formula & space group & case & method & remark & conduction band minimum below the vacuum level [eV] & observed \\
\hline
monoclinic YNbO$_4$ (yttrium niobate) & P2/c & (010) face, slab thickness = 16.2 Å & HSE06 & - & 3.53 & - \\
orthorhombic CaMnOS (100) surface & Cmc2$_1$ & slab thickness = 9.4 Å & HSE06 & not the ground state & 2.16 & - \\
cubic CsBH$_4$ (cesium borohydride) & F$\bar{4}$3m & (001) face, slab thickness = 14.4 Å & r²SCAN+rVV10 & - & 0.89 & - \\
monoclinic LiCrGe$_2$O$_6$ (001) surface & C2/c & slab thickness = 5.1 Å & HISS & - & 3.94 & - \\
CsBC2F8 & P21/m & (010) surface, 11.3 Å film & HSE06 & - & 0.94 & - \\
rhombohedral Tl$_2$MnSnCl$_6$ (11$\bar{2}$0) surface & R$\bar{3}$ & slab thickness = 11.1 Å & LDA & not the ground state & 4.00 & - \\
ZrI2 & - & sheet & r2SCAN & - & 3.80 & - \\
tetragonal Rb$_2$NbO$_3$F (100) surface & I4mm & slab thickness = 10.0 Å & GAM & - & 2.90 & - \\
monoclinic Sr$_2$ScSbO$_6$ (010) surface & - & slab thickness = 11.4 Å & WC & - & 3.38 & - \\
monoclinic ordered Hf$_{0.5}$Ti$_{0.5}$S$_2$ (100) surface & P2$_1$ & slab thickness = 11.6 Å & LDA & - & 5.73 & - \\
tetragonal AuGaSe$_2$ (101) surface & I$\bar{4}$2m & slab thickness = 5.1 Å & HISS & - & 3.82 & - \\
tetragonal SnPtO$_4$ (110) surface & I4$_1$md & slab thickness = 11.6 Å & r²SCAN+rVV10 & - & 6.39 & - \\
rhombohedral MgCdHg$_2$Te$_4$ (11$\bar{2}$0) surface & R3m & slab thickness = 9.2 Å & HSE12 & - & 3.76 & - \\
monoclinic La$_2$AuP$_2$O (110) surface & C2/m & slab thickness = 11.9 Å & PBEsol & - & 2.55 & - \\
hexagonal SnZnSeTe & P6$_3$mc & sheet, 2 monolayers & r²SCAN-L & doubtful & 5.35 & - \\
rhombohedral NiO$_2$ (nickel dioxide) & R$\bar{3}$m & sheet, 3 monolayers & r²SCAN+D3(BJ) & - & 7.07 & - \\
tetragonal BeZnGe$_2$As$_4$ (100) surface & I$\bar{4}$ & slab thickness = 13.8 Å & SOGGA & - & 4.25 & - \\
rhombohedral InBiTe$_2$ (11$\bar{2}$0) surface & R3m & slab thickness = 13.1 Å & r2SCAN & - & 3.84 & - \\
theta-alumina (001) surface & - & slab thickness = 10.9 Å & LDA & - & 3.94 & Al2O3 (phase not stated): electron affinity 1.92 eV \\
Na$_2$PdCl$_6$ (sodium hexachloropalladate(IV)) & - & sheet & r2SCAN & - & 6.10 & - \\
ScNbPt2Sn2 & Pmn21 & (100) surface, 8.8 Å film & HSE06 & - & 3.99 & - \\
CdHg3ZnTe5 & R3m & (11-20) surface, 9.1 Å film & LDA & - & 4.19 & - \\
monoclinic CaWO$_4$ (calcium tungstate) & P2/c & (010) face, slab thickness = 11.5 Å & r2SCAN & - & 3.57 & - \\
monoclinic AgCdInS$_3$ (010) surface & Cm & slab thickness = 8.1 Å & r2SCAN & - & 4.34 & - \\
CaIrO3 & Cmcm & (110) surface, 12.1 Å film & HSE06 & doubtful & 4.93 & - \\
tetragonal ordered Ga$_{0.2}$Al$_{0.8}$N (110) surface & I4/m & slab thickness = 18.3 Å & LDA & - & 2.87 & - \\
orthorhombic GaAl$_2$P$_3$ (110) surface & C222$_1$ & slab thickness = 10.4 Å & r2SCAN & - & 4.62 & - \\
monoclinic Ga$_2$AlAsTe$_3$ (010) surface & Cm & slab thickness = 4.1 Å & PBEsol & - & 3.81 & - \\
CeS2 & P4/nmm & (100) surface, 8.0 Å film & r2SCAN & - & 6.25 & - \\
GaAlSe$_3$ & - & sheet & HSE06 & - & 4.20 & - \\
RhAsTe & Pca21 & (010) surface, 12.3 Å film & r2SCAN & - & 4.63 & - \\
monoclinic LaCoC$_2$ (010) surface & Cc & slab thickness = 10.8 Å & PBEsol & - & 2.96 & - \\